Calculations on the isolated neutral K–Nb diatomic system (lowest state found, E(AB) − E(A) − E(B)) with scalar-relativistic PBE0 (remark: not checked against measurements) yield an E_int at R = 0.6 Å of 817.4 eV, an E_int at R = 0.7 Å of 503.0 eV, an E_int at R = 0.8 Å of 316.5 eV, an E_int at R = 0.9 Å of 198.5 eV, an E_int at R = 1 Å of 128.4 eV and an E_int at R = 1.1 Å of 85.43 eV.

With r²SCAN-D4//ωB97X-D3(BJ), we obtain for the AlH(OH2) + H channel of gas-phase AlH2(OH2) dissociation (remark: not checked against measurements; a structure keeps a stray imaginary mode) a BDE at 0 K of 2.54 eV.

Calculations on vacant N site near the junction of Si3N4 with the (001) surface of Si (distance to interface 1 = 2.4 Å, in a-Si3N4, Si coordination number 3) with HSE06 (remark: one site in one model; one charge is only metastable; includes a wider rearrangement of the stack; not converged with the cell's size; this method missed its lab check) yield a (+1/0) charge transition level above the Si VBM of 1.60 eV, an E_CBM(Si) − ε(+1/0) of -0.48 eV, a +1/0 trap level above the valence band edge of amorphous Si3N4 of 3.06 eV and a thermodynamic transition level (+1/0), energy below the conduction band minimum of amorphous Si3N4 of 1.38 eV.

Calculations on H_O (one H on an O site) in amorphous In-Ga-Zn oxide with In:Ga:Zn = 1:2:1 (charge: +1, H–Ga bond: 1.55 Å, nearest O to H: 2.73 Å) with r²SCAN (remark: a learned potential made the glass; this method's wavenumbers just missed their lab check) yield a frequency of the highest harmonic H mode of 1965 cm-1 and a q_Bader(H) of -0.39 e.

Calculations on the C-In pair (CO–InHf) in monoclinic hafnium oxide (charge +3, at a 3-fold site of O, C1 symmetry, atom: the defect's C, with 3 O, 1 In and 2 Hf as neighbours) with r²SCAN (remark: the structure may be metastable in r2SCAN) yield a largest eigenvalue of the on-site force-constant matrix (all other atoms held fixed) of 39.1 eV/Å², a middle eigenvalue of the on-site force-constant matrix with all other atoms held fixed of 30.4 eV/Å² and a lowest eigenvalue of the single-atom Hessian (all other atoms frozen) of 23.8 eV/Å².

With r²SCAN on HSE06 geometries, we obtain for a vacancy of O next to a vacancy of Zn in InGaZnO4 [P2/m] (Ga and Zn ordered in rows, charge +1, spin 1/2, on the O site with 2 Ga and 2 Zn at a mean 1.99 Å, about C1 symmetry, nucleus: O with 2 Ga at 1.84 Å and 1 Zn at 2.20 Å, 3.01 Å from the atom with the most spin) an electric quadrupole interaction constant eQV_zz/h of O-17 of -3.94 MHz and a spin density integrated over the atom's Voronoi cell of 0.103 electrons.

With r²SCAN+rVV10, we obtain for SiH3 on the bare (101) surface of anatase TiO2 (coverage 0.86 × 10¹⁴ cm⁻², molecular state) (remark: a self-trapped state could be lower; the gap nearly closes, so it's sensitive to the cell and method) a nonlocal dispersion contribution to the adsorption energy of -0.18 eV, a change in zero-point energy upon adsorption of 0.15 eV and a highest adsorbate harmonic frequency of 2235 cm-1.

Calculations on the reaction O3* → O2* + O* on Rh(111) with rev-vdW-DF2 (remark: this method missed its lab check; it probably has a faster way to split; no saddle, as the path falls straight to the products; a reactant or product has no intact minimum) yield an apparent barrier along the proposed path, referenced to the gas-phase reactant of -2.73 eV.